formula; space group; system; method; remark; result
pair of neutral Ti and Cs atoms in vacuum; -; head-on approach along the lowest potential curve found, at the stated c.m. energy; scalar-relativistic r2SCAN; not checked against measurements; "r_min at 300 eV 0.876 Å; r_min at 1000 eV 0.615 Å; r_min at 3000 eV 0.4319 Å"
methylated amorphous SiO2 (a model of SiOCH), with 2.8 Si-CH3 and 1.4 OH per nm², carrying the product of O-H* + MoOCl4 → O-MoOCl3* + HCl; -; reaction MoOCl3* + H2 → MoHOCl2* + HCl, 1.45 nm² cell; r2SCAN+rVV10; "one patch of a glass that a learned potential made; the reference surface relaxed to a lower form; the slab may have a lower form"; d_Mo-H (new bond, product state) 1.68 Å
gaseous W(CO)2⁺; -; quartet, cation of: dicarbonyltungsten; PBE0-D3(BJ)//ωB97X-D3(BJ); a ground state's spin is unsure; electronic energy of the sextet state with respect to the quartet state 0.23 eV
titanium nitride; Fm3̄m, no. 225; random substitution of titanium by silicon, defect-to-lattice-site ratio 2.9:100, corresponding to 6% of the titanium positions; LDA on PBEsol geometries; -; electronic density of states at the Fermi energy, N(EF) 0.39 states/(eV atom)
an isolated pair of neutral B and Sn atoms; -; lowest electronic state found, the interaction energy over the bare nuclei's repulsion; scalar-relativistic r2SCAN; not checked against measurements; "screening function at r = 0.125 Å 0.394; screening function at r = 0.15 Å 0.345; screening function at r = 0.2 Å 0.271; screening function at r = 0.25 Å 0.213; screening function at r = 0.3 Å 0.168; screening function at r = 0.35 Å 0.135"
amorphous In-Ga-Zn-O (In:Ga:Zn = 1:3:6); -; "Zn atom (neighbours O at 1.90, 1.92 and 1.96 Å; H at 1.89 Å; nearest metal Ga at 2.95 Å; 1.89 Å from the defect) at an O vacancy holding one H (charge 0; as H on metal; the missing O was bonded to 2 In, 1 Ga and 1 Zn; nearest metals In at 1.9 Å, Zn at 2.0 Å, Ga at 2.6 Å, In at 2.6 Å and Zn at 3.0 Å)"; LAK on r2SCAN geometries; "a learned potential made the glass; this form is never the stable one in HSE06"; "local s spin magnetization inside the PAW sphere 0.002 electrons; on-site p spin magnetisation within the PAW radius 0.003 electrons; d-projected spin population within the atomic PAW sphere 0.003 electrons"
EtOH adsorbed on β-Si3N4(0001) with 6.0 NH2 and 6.0 NH per nm²; -; molecular adsorption, coverage 0.67 nm⁻²; r2SCAN+rVV10; -; "shortest hydrogen bond donated by the adsorbate's O-H group, H···N distance 1.86 Å; largest adsorption-induced change in O-H bond length 0.028 Å; largest change in C–C bond distance upon adsorption 0.010 Å"
amorphous In-Ga-Zn-O (In:Ga:Zn = 1:1:4); -; "Ga atom (bonded to 4 O; 3.18 Å from the defect) at an O vacancy holding two H (charge 0; as two H on metals; the missing O was bonded to 1 In and 3 Zn; nearest metals Zn at 1.9 Å, Zn at 2.1 Å, Zn at 2.3 Å, In at 2.6 Å and Zn at 3.1 Å)"; DFT-r2SCAN; "such values missed their lab check; a learned potential made the glass"; "C_Q(⁷¹Ga) 11.3 MHz; asymmetry parameter η of the electric field gradient tensor 0.39"
Si2N2O; Cmc21; interstitial H, net spin 0 μB at charge +1 and 1 μB at charge 0; HISS; "a lower electronic state was found; one charge is never the lowest (negative U); one vibration describes it poorly; such values missed their lab check"; "S (q = +1, from the q = 0 geometry) 17; effective phonon energy at charge +1, +1/0 configuration coordinate 354 meV; effective phonon energy at charge 0, +1/0 configuration coordinate 63 meV"
diamond cubic silicon; -; substitutional vanadium, charge 0, spin 1/2, about D2d symmetry, nucleus: Si with 4 Si at 2.35 to 2.36 Å, 5.98 Å from the atom with the most spin, mean of 8 alike; DD-PBE0 on HSE06 geometries; "the ground state is unsure; sensitive to the k-mesh; the isotropic part lacks core polarization"; "Fermi-contact hyperfine coupling a for silicon-29 2.12 MHz; ²⁹Si dipolar hyperfine coupling T (A∥ = a_iso + 2T) 0.45 MHz"
gas-phase dissociative ionization e⁻ + HfMeCl3 → HfMeCl2⁺ + Cl + 2 e⁻; -; -; PBE0-D3(BJ)//ωB97X-D3(BJ); not checked against measurements; reaction threshold energy from thermochemistry at 0 K 12.58 eV
interstitial O at the asymmetric 31° grain boundary (-5 -3 4)/(-3 2 1) in θ-CuAl2; -; site ranked 2 of 88 from the most stable by a learned potential, 0.91 solute atoms per nm²; DFT-r2SCAN; -; "minimum O-Al internuclear distance 1.86 Å; atomic volume of the O solute (Voronoi) 10.6 Å^3"
hydrolytic cleavage of the Ge-Ge bond of GeH₂(GeH₃)-GeH₃ in liquid water (cluster model for Ge); -; direct mechanism in pure water, no adduct, 3 extra explicit H2O; ωB97M-V/SMD//B3LYP-D4; "this method missed its lab check; no saddle was found, so a constrained structure stands in for it"; G(TS1) − G(separated reactants) for Ge-O formation and Ge-Ge cleavage at 25 °C 168.8 kJ mol⁻¹
bare Co(0001); -; "reaction Hf(NMe2)4 → C8H23HfN4* + H* (by C-H scission; Hf(NMe2)4 = tetrakis(dimethylamido)hafnium) at a full inhibitor layer of aniline (bound by aniline → C6H6N* + ½ H2; 2.0 per nm²), 1.47 nm² cell, gas at 10 Pa"; transition-state theory on optB88-vdW//r2SCAN+rVV10; "not checked against measurements; an unconfirmed saddle; the inhibitors move aside, over an unknown barrier; with estimated vibrations"; "Arrhenius activation energy Ea with the adsorbed state as initial state, T = 250 °C 0.66 eV; decadic logarithm of the rate coefficient in s⁻¹ for reaction out of the adsorbed state at 250 °C 3.6; log10(k_−1/s⁻¹) for the reverse step at 250 °C 11.7; log10 of the reactive uptake coefficient at 250 °C -4.2"
cubic Y2O3; Ia-3; F on O's site, charge 0, spin 1/2, about C1 symmetry, nucleus: O with 4 Y at 2.21 to 2.29 Å, 4.32 Å from the atom with the most spin; DFT-HSE06; this charge is never the stable one; "¹⁷O Fermi contact term -14.1 MHz; ¹⁷O axial hyperfine parameter b with A∥ = a + 2b -3.47 MHz; nuclear quadrupole coupling constant of ¹⁷O -0.87 MHz; ηQ 0.89; Voronoi atomic spin population ρ 0.064 electrons; integrated s spin density inside the atomic PAW sphere 0.002 electrons"
V_O with added H near the a-SiO₂/a-InGaZnO₄ interface; -; at a depth of 0.8 Å in amorphous InGaZnO₄ from interface 1; DFT-HSE06; "one site in one model; the passivant doesn't stay bonded at the defect"; "net spin moment, q = +1 0.00 μ_B; shortest bond length of the H atom, to O, charge state +1 0.980 Å; IAO charge of the H atom, charge state +1 0.39 e"
Si vacancy near the Si₄O₅N₂/Si(001) interface; -; 8.9 Å deep on the Si side of interface 2, 4 Si bonds at the site; TASK; "one site in one model; a nearby site is lower; a lower state of another sort isn't counted; a broken-symmetry spin state; the same calculation in HSE06 missed its lab check"; Et − Ev (0/-1), Si 0.53 eV
NiSi2; Fm-3m; Ti on Ni's site; PBEsol + defect scattering theory; "not checked against measurements; the real crystal may never be dilute in its defects"; residual resistivity increase per at.% of defects, dilute limit 30.0 μΩ cm per at.%
host-network oxygen near the interface of a-In₂O₃ covered by a-HfO₂; -; 6.5 Å into the amorphous In2O3 from interface 1, total charge +1, reaction: O-H → H on another O, sought towards the channel's middle; r2SCAN + transition-state theory with a kT/h prefactor; "one path at one site in one model; may include a change elsewhere in the stack; the reactants have a lower arrangement; not checked against measurements"; "log10(kf/s⁻¹) with zero-point energy correction at 125 °C 8.4; log10(kf/s⁻¹) with zero-point energy correction at 400 °C 10.5"
amorphous In-Ga-Zn-O (In:Ga:Zn = 1:3:2); -; "O atom (bonded to 2 Ga and 1 Zn; 3.63 Å from the defect) at an O vacancy holding two H (charge +2; as one H on metal and a hydroxyl; the missing O was bonded to 2 In and 1 Ga; nearest metals Ga at 1.9 Å, In at 2.1 Å, In at 2.2 Å, Ga at 3.2 Å and Ga at 3.2 Å)"; LAK on r2SCAN geometries; "such values missed their lab check; a learned potential made the glass"; oxygen-17 quadrupolar coupling C_Q 3.92 MHz
amorphous Ga2O3; -; "O atom (bonded to 3 Ga; 1.89 Å from the defect) at an O vacancy (charge 0; the missing O was bonded to 3 Ga; nearest metals Ga at 1.3 Å, Ga at 1.8 Å, Ga at 1.9 Å, Ga at 3.2 Å and Ga at 3.4 Å)"; LAK on r2SCAN geometries; "such values missed their lab check; a learned potential made the glass; includes a lasting rearrangement of the glass"; oxygen-17 quadrupolar coupling C_Q 4.28 MHz
bare Au(111); -; ordered monolayer of the thiol C7H8S (R-SH → RS* + ½ H2, R = benzyl), 4.58 molecules per nm², 2 per cell; optB88-vdW on rev-vdW-DF2 geometries; "not checked against measurements; noisy by about 0.05 eV; without the herringbone reconstruction"; surface work function prior to functionalisation 5.50 eV
cleavage of the Si–O bond by aqueous HF₂⁻ in the Si(OH)₃-OSi(OH)₃ cluster model of SiO₂; -; associative pathway, 2 additional explicit waters, etchant concentration 1 mol/L; LC-ωPBE-D3(BJ)/SMD//B3LYP-D4; this method missed its lab check; "ΔGRC relative to isolated reactants (T = 25 °C) -4.8 kJ mol⁻¹; Gibbs free energy of the first transition state (Si-F bond formation) relative to the separated reactants at 25 °C 40.1 kJ mol⁻¹; Gibbs energy of the addition intermediate at 25 °C measured from the isolated reactants 22.6 kJ mol⁻¹; Gibbs energy of the Si–O cleavage/H-transfer transition state TS2 at 25 °C relative to the reactants at infinite separation 34.3 kJ mol⁻¹; ΔG of the product complex vs. separated reactants (25 °C) 5.4 kJ mol⁻¹"
S in place of one Si atom 2.6 Å below the Si-terminated MnP-type RhSi(011) surface; -; axes b < a < c; rev-vdW-DF2; this method missed its lab check on pure metals; E_sub (S from H₂S(g) − H₂(g), Si to Si(s)) 1.42 eV